When a Ga atom (bonded to 6 O; 3.05 Å from the defect) at an O vacancy holding one H (charge +1; as H on metal; the missing O was bonded to 3 Ga; nearest metals Ga at 1.9 Å, Ga at 2.1 Å, Ga at 2.1 Å, Ga at 3.0 Å and Ga at 3.2 Å) in amorphous Ga2O3 is calculated with HSE06 on r2SCAN geometries (remark: such values missed their lab check; a learned potential made the glass), the ⁷¹Ga QCC (C_Q) is 13.7 MHz. When a Ga atom (bonded to 4 O; 3.48 Å from the defect) at an O vacancy (charge 0; the missing O was bonded to 2 Ga and 1 Zn; nearest metals Ga at 1.2 Å, Ga at 1.5 Å, Zn at 2.7 Å, Ga at 3.5 Å and Zn at 3.6 Å) in amorphous gallium-zinc oxide (2:1 Ga:Zn) is calculated with r2SCAN (remark: such values missed their lab check; a learned potential made the glass; includes a lasting rearrangement of the glass), the ⁷¹Ga QCC (C_Q) is 11.2 MHz and the quadrupolar asymmetry parameter ηQ is 0.24. We ran r2SCAN on a Ga atom (bonded to 4 O; 3.86 Å from the defect) at an O vacancy (charge +2; the missing O was bonded to 1 Ga and 2 Zn; nearest metals Zn at 1.9 Å, Ga at 2.4 Å, Zn at 2.4 Å, Ga at 2.7 Å and Zn at 2.8 Å) in amorphous gallium-zinc oxide (1:1 Ga:Zn) (remark: such values missed their lab check; a learned potential made the glass) and found that its ⁷¹Ga QCC (C_Q) is 20.9 MHz and its quadrupolar asymmetry parameter ηQ is 0.37. When a Ga atom (bonded to 4 O; 2.46 Å from the defect) at interstitial H (charge -1; as a hydroxyl; nearest metals In at 2.4 Å, Ga at 2.5 Å, In at 2.5 Å, In at 2.6 Å and Zn at 2.7 Å) in amorphous oxide with a metal composition of In:Ga:Zn = 4:1:1 is calculated with LAK on r2SCAN geometries (remark: such values missed their lab check; a learned potential made the glass; it may ionize in a larger cell; metals trap two of the electrons, and in HSE06 such forms are almost never as stable as charge +1; includes a lasting rearrangement of the glass; the sign means little, as η is near 1), the ⁷¹Ga QCC (C_Q) is -4.5 MHz. We ran r2SCAN on a Ga atom (bonded to 4 O; to 5 O without the defect; 3.14 Å from the defect) at interstitial H (charge -1; as a hydroxyl; nearest metals In at 2.6 Å, Ga at 2.6 Å, In at 2.7 Å, Ga at 2.8 Å and In at 2.8 Å) in amorphous oxide with a metal composition of In:Ga:Zn = 2:3:1 (remark: such values missed their lab check; a learned potential made the glass; metals trap two of the electrons, and in HSE06 such forms are almost never as stable as charge +1; includes a lasting rearrangement of the glass) and found that its ⁷¹Ga QCC (C_Q) is -15.7 MHz and its quadrupolar asymmetry parameter ηQ is 0.40. When a Ga atom (bonded to 4 O; 3.94 Å from the defect) at interstitial H (charge +1; as a hydroxyl; nearest metals Ga at 2.5 Å, Ga at 2.6 Å, In at 2.8 Å, Ga at 2.8 Å and Ga at 2.8 Å) in amorphous indium-gallium oxide (1:5 In:Ga) is calculated with HSE06 on r2SCAN geometries (remark: such values missed their lab check; a learned potential made the glass; includes a lasting rearrangement of the glass), the ⁷¹Ga QCC (C_Q) is -20.2 MHz. We ran HSE06 on r2SCAN geometries on a Ga atom (bonded to 4 O at 1.79 to 1.89 Å) in amorphous In-Ga-Zn oxide (In:Ga:Zn = 1:4:1) (defect-free, quenched sample 6) (remark: such values missed their lab check; a learned potential made the glass) and found that its ⁷¹Ga QCC (C_Q) is -21.3 MHz. When a Ga atom (bonded to 5 O; 3.71 Å from the defect) at interstitial H (charge -1; as H on metal; nearest metals In at 1.8 Å, Ga at 1.9 Å, Ga at 2.3 Å, In at 2.6 Å and Ga at 3.7 Å) in amorphous oxide with a metal composition of In:Ga:Zn = 3:2:1 is calculated with LAK on r2SCAN geometries (remark: such values missed their lab check; a learned potential made the glass; usually not the lowest form at this charge; includes a lasting rearrangement of the glass), the ⁷¹Ga QCC (C_Q) is 19.1 MHz. We ran LAK on r2SCAN geometries on a Ga atom (bonded to 4 O; 3.65 Å from the defect) at an O vacancy holding one H (charge -1; as H on metal; the missing O was bonded to 1 In and 3 Zn; nearest metals Zn at 1.7 Å, Zn at 1.9 Å, Zn at 2.0 Å, In at 2.4 Å and Zn at 3.6 Å) in amorphous oxide with a metal composition of In:Ga:Zn = 1:1:4 (remark: such values missed their lab check; a learned potential made the glass; it may ionize in a larger cell; metals trap two of the electrons, and in HSE06 such forms are almost never as stable as charge +1; includes a lasting rearrangement of the glass) and found that its ⁷¹Ga QCC (C_Q) is 9.2 MHz. When a Ga atom (bonded to 4 O; 2.90 Å from the defect) at an O vacancy (charge +2; the missing O was bonded to 2 In and 1 Zn; nearest metals In at 2.3 Å, In at 2.5 Å, Zn at 2.8 Å, Ga at 2.9 Å and Ga at 3.0 Å) in amorphous oxide with a metal composition of In:Ga:Zn = 2:1:3 is calculated with LAK on r2SCAN geometries (remark: such values missed their lab check; a learned potential made the glass), the ⁷¹Ga QCC (C_Q) is 12.4 MHz. When a Ga atom (bonded to 4 O; 3.07 Å from the defect) at interstitial H (charge -1; as H on metal; nearest metals Zn at 1.6 Å, Ga at 1.9 Å, Ga at 3.0 Å, Ga at 3.1 Å and Ga at 3.2 Å) in amorphous oxide with a metal composition of In:Ga:Zn = 1:2:1 is calculated with LAK on r2SCAN geometries (remark: such values missed their lab check; a learned potential made the glass; usually not the lowest form at this charge), the ⁷¹Ga QCC (C_Q) is 22.8 MHz. We ran HSE06 on r2SCAN geometries on a Ga atom (bonded to 5 O; 3.04 Å from the defect) at interstitial H (charge -1; as H on metal; nearest metals Ga at 1.7 Å, In at 1.9 Å, Ga at 3.0 Å, Ga at 3.3 Å and In at 3.3 Å) in amorphous indium-gallium oxide (1:2 In:Ga) (remark: such values missed their lab check; a learned potential made the glass; usually not the lowest form at this charge) and found that its ⁷¹Ga QCC (C_Q) is 15.9 MHz.